DFT results

ScTi$_3$V$_4$W$_4$B$_8$C$_4$ (space group Pmm2)
functional: r²SCAN
elastic shear modulus: 200 GPa
elastic modulus: 487 GPa

PaAl$_3$ (space group P6$_3$/mmc)
functional: GGA-PBEsol
elastic shear modulus: 51 GPa
elastic modulus: 132 GPa

yttrium orthoscandate (space group R-3)
functional: r²SCAN
elastic shear modulus: 73 GPa
elastic modulus: 191 GPa

Sr$_2$BeSi$_2$O$_7$ (space group C2/c)
functional: r²SCAN
elastic shear modulus: 53 GPa
elastic modulus: 135 GPa

YHf$_6$Ru$_4$Al (space group P4/mmm)
functional: r²SCAN
elastic shear modulus: 72 GPa
elastic modulus: 183 GPa

Al$_2$Si$_8$C$_9$O (space group P3m1)
functional: r²SCAN+rVV10
elastic shear modulus: 161 GPa
elastic modulus: 384 GPa

Nb$_2$CuSi$_2$ (space group Immm)
functional: r²SCAN
elastic shear modulus: 111 GPa
elastic modulus: 281 GPa

Ta$_2$WZn (space group Fm-3m)
functional: r²SCAN
elastic shear modulus: 70 GPa
elastic modulus: 188 GPa

BeGa$_2$SnP$_4$ (space group I-42m)
functional: r²SCAN
elastic shear modulus: 56 GPa
elastic modulus: 138 GPa

Li$_2$Zn$_3$O$_4$ (space group P-4m2)
functional: r²SCAN
elastic shear modulus: 54 GPa
elastic modulus: 143 GPa

PaNi2OsBe2 (space group Cmmm)
functional: LDA
elastic shear modulus: 92 GPa
elastic modulus: 241 GPa

potassium tantalum oxide (space group R-3)
functional: r²SCAN
elastic shear modulus: 37 GPa
elastic modulus: 97 GPa
experimental value: KTaO3 (Pm-3m): shear modulus 124 GPa, Young's modulus 316 GPa